{"formula": "Zr3MoCo2Cu2", "sg": "#99", "case": "lattice parameters set to Ti3MoCo2Cu2 values", "xc": "LDA", "DOS within ~0.2 eV of E_F [states/eV per atom]": 0.606}
{"formula": "HfPt2Se6", "sg": "#12", "xc": "LDA", "ΔH_f [eV atom⁻¹]": -0.65}
{"formula": "HgPbZn8Se6Te4", "sg": "#5", "xc": "HSE06", "calculated E_gap [eV]": 1.22}
{"formula": "half-Heusler NbIrGe", "xc": "PET-OMat-S (machine-learned potential)", "Voigt–Reuss–Hill shear modulus [GPa]": 72.29, "polycrystalline Young's modulus (Hill) [GPa]": 192.4, "stiffness matrix element C11 [GPa]": 265.7, "stiffness matrix element C12 [GPa]": 152.1, "stiffness matrix element C44 [GPa]": 84.91, "polycrystalline Poisson's ratio ν (Hill average)": 0.331}
{"formula": "MgMnCu4Cd2", "sg": "P4/mmm", "xc": "PET-OMat-S (machine-learned potential)", "Voigt–Reuss–Hill shear modulus [GPa]": 26.79, "polycrystalline Young's modulus (Hill) [GPa]": 72.79, "stiffness matrix element C11 [GPa]": 149.2, "stiffness matrix element C12 [GPa]": 25.09, "stiffness matrix element C13 [GPa]": 81.88, "stiffness matrix element C33 [GPa]": 95.86}
{"formula": "Cd2CoC10N4O8H14Cl4", "sg": "P-1", "xc": "PBEsol", "total magnetic moment per atom [μB per atom]": 0.02}
{"formula": "ZrNbAg6", "sg": "#38", "xc": "PET-MAD-S 1.6 (machine-learned potential)", "ΔH_f [eV atom⁻¹]": 0.19}
{"formula": "NbS", "sg": "P-6m2", "case": "+1% biaxial strain in the (10-10) plane", "xc": "HSEsol", "DOS within ~0.2 eV of E_F [states/eV per atom]": 0.503, "mean Fermi speed [10⁵ m/s]": 6.954, "elastic strain energy [meV atom⁻¹]": 3.708, "avg. in-plane stress (+ = tension) [GPa]": 4.006}
{"formula": "CoNi2Sn3", "sg": "P-3m1", "xc": "PET-OMat-S (machine-learned potential)", "lowest zone-center optical phonon frequency (negative if imaginary) [cm⁻¹]": -34.33}
{"formula": "anti-CdCl2-type Cs2O", "case": "(0001)-plane biaxial strain: +1.5%", "xc": "LDA", "elastic strain energy [meV atom⁻¹]": 1.576, "avg. in-plane stress (+ = tension) [GPa]": 0.537}
{"formula": "In2SnO", "sg": "#194", "xc": "r2SCAN", "DOS within ~0.2 eV of E_F [states/eV per atom]": 0.323}
{"formula": "FePt2Ga", "sg": "P4/mmm", "xc": "LDA", "polycrystalline Poisson's ratio ν (Hill average)": 0.348, "longitudinal sound speed in the polycrystalline material [km/s]": 4.677, "S-wave velocity of the polycrystalline material [km/s]": 2.259, "Debye temperature derived from elastic moduli [K]": 316.5}